Simulation summary

With rev-vdW-DF2, we obtain for the band of the Si-O stretch of O bonded to Hf and Si (mixed with the Hf-O stretch of O bonded to Hf and Si; one mode per cell) at the reacting site before the step O-HfCl3* + H2 → O-HfHCl2* + HCl (earlier: HfCl4 binds at O-H and loses Cl as HCl) on α-cristobalite SiO2(101) slab bearing 4.9 single silanols (≡Si-OH) per square nanometer of surface (supercell cross-section 1.6 nm²) an avg. bond length (stretching bonds) of 1.631 angstrom.